{"formula": "BaSr2Mg", "sg": "P4mm", "xc": "DFT-r2SCAN", "ρ(300 K) [uOhm cm]": 47}
{"formula": "Fe1 Mn2 Pb1", "sg": "No. 216", "xc": "HSE03", "remark": "not the ground state", "lowest zone-center optical phonon frequency (negative if imaginary) [1/cm]": 94.36}
{"formula": "Co2 Ge1 Zn2", "sg": "No. 164", "case": "uniaxial strain ε = -1.6% along [11-20]", "xc": "DFT-r2SCAN", "volume per atom [Å^3/atom]": 13}
{"formula": "Pd8 Zr1", "sg": "No. 139", "xc": "DFT-PBEsol", "θD from elastic constants [K]": 328.4}